Calculated properties

amorphous HfO₂ with 6.7 OH/nm², reaction Hf(NMe2)4 → HfC8H24N4(H)* (in which the surface's O-H bond parts, with what it took from the surface in brackets; Hf(NMe2)4 = tetrakis(dimethylamido)hafnium) at a full inhibitor layer of 1-octanethiol (bound by OctSH + OH* → C8H17S* + H2O; 4.2 per nm²), 1.19 nm² cell, gas at 10 Pa by transition-state theory on HSE06-D3(BJ)//r²SCAN+rVV10 (remark: not checked against measurements; from a constrained structure, not a true saddle; one patch of a glass that a learned potential made; with estimated vibrations) → decadic logarithm of the rate coefficient in s⁻¹ for reaction out of the adsorbed state at 250 °C -28.1